Computed values

Calculations on NO adsorbate on a bare α-Al<sub>2</sub>O<sub>3</sub>(0001) slab (non-dissociative adsorption, θ = 0.73 nm⁻²) with r2SCAN+rVV10 (remark: not checked against measurements) yield an adsorption energy (negative if bound) of -0.66 eV.

Calculations on EtCOOH adsorbed on Si(100)-(2×1), with one H on each dimer atom (coverage 0.85 per nm², intact) with RPBE-D3//r2SCAN+rVV10 (remark: not checked against measurements; at best metastable, as a reacted form is lower in r2SCAN+rVV10) yield an adsorption energy (negative if bound) of -0.28 eV.

With RPBE-D3//r2SCAN+rVV10, we obtain for RuO4 adsorbed on dried amorphous SiO2, with strained, exposed Si and 1.4 free OH per nm² (coverage 0.69 per nm², intact) (remark: the same calculation in r2SCAN+rVV10 missed its lab check; one small patch, and a learned potential made the glass; the surface is metastable, as it has a lower form) an adsorption energy (negative if bound) of -0.51 eV.